DFT results

formula  system  theory  remark  share of the conduction band edge on O [%]  spin splitting of the conduction band edge (minority minus majority) [eV]
bulk BAs (F-43m) in which 1.56% of the arsenic sites are occupied by oxygen (impurity density 5.7×10²⁰ cm⁻³)  periodic array of neutral dopants, at the undoped r2SCAN lattice, site symmetry mm2, no spin-orbit coupling  TASK on r²SCAN geometries  not checked against measurements; another form is close in energy, and other methods may prefer it  0.9  -0.176